koechlinite (Bi2MoO6), (1 0 0) surface plane, terminated by O (out of 3 O) over 2 O (out of 3 O) and O by r2SCAN → O surface-atom displacement along the outward normal, referenced to the slab center -0.23 Å
orthorhombic ZnGaAlO4 in #74, Li substituting for Zn by r2SCAN with HSE06 band edges (remark: further charges may be stable) → emission bandwidth at 300 K for electron capture by a center of charge 0 0.69 eV
orthorhombic Ga2AlN3 in #44, (1 0 0) surface plane, terminated by Ga2AlN3 over Ga2AlN3 by r2SCAN → occupied surface-state energy relative to the VBM 0.24 eV, surface LUMO depth below the bulk conduction band minimum 0.24 eV, directionally averaged tensile surface stress -0.7 N/m
cubic Au2HfAl in #225, (1 1 1) surface plane, terminated by Al over Au by r2SCAN → E_vac − E_F 4.7 eV